Calculated properties

According to PBEsol+SOC, CrPt4RhP (P4/mmm) has a computed Eg of 0.00 eV. At the r2SCAN level, SiBr₄ (silicon(IV) bromide) (I-43m) (at a pressure of 1 GPa) shows a CBM effective mass of 1.06 m0. At the SOGGA11 level, In7Pb5 (Pmm2) (+2.25% biaxial strain in the (001) plane) shows a DOS within ~0.4 eV of EF of 0.505 states/eV per atom. According to PET-OMAD-S (machine-learned potential), NbTe (niobium monotelluride) (P6₃/mmc) has a volume per atom of 21.0 Å³ per atom. At the r2SCAN level, Ni₄V₂Ge₅ (Ibam) shows an a-axis lattice constant of 6.981 angstrom, a cell length b of 16.99 angstrom, a length of lattice vector c of 5.050 angstrom, a density of 7.758 g/cm3, a mean nearest-neighbour (NN) spacing of 2.398 angstrom and a minimum first-shell distance around Ge of 2.336 angstrom. At the HSE06 level, PdS6Br2 (P-1) (-1% uniaxial strain along [001]) shows a computed minimum direct energy gap of 1.961 eV. At the PET-OMat-S (machine-learned potential) level, RhSn₂ (Fm-3m) shows a heat of formation of -0.42 eV atom⁻¹. According to SevenNet-0 (machine-learned potential), Cs₂RuF₆ (Fm-3m) has a volume per atom of 21.4 Å³ per atom. At the PBEsol level, Sc6FeAg2 (Amm2) (-0.8% biaxial strain in the (010) plane) shows a distance from Fe to its farthest first-shell neighbor of 2.741 angstrom and a lattice strain perpendicular to the (010) planes of 1.018 %. According to PBEsol, Rb₂InH₅ (P4/mmm) has a Debye temperature from elastic constants of 237.8 K. At the GAM level, Au₃PS₄ (P-43m) shows a heat of formation of 0.07 eV atom⁻¹. At the PBEsol level, ordered RbMg₀.₅Cd₀.₅F₃ (Fm-3m) shows a Poisson's ratio (Voigt–Reuss–Hill average) of 0.287, a vL (polycrystal) of 4.887 km s⁻¹, a transverse sound velocity vt of the polycrystalline aggregate of 2.669 km s⁻¹ and a Debye temperature from elastic constants of 358.4 K.